Calculated properties

Y2CuGa [Fm-3m, cubic], (110) facet, 7.4 Å thick film by DFT-PBEsol -> surface energy 1.17 J/m²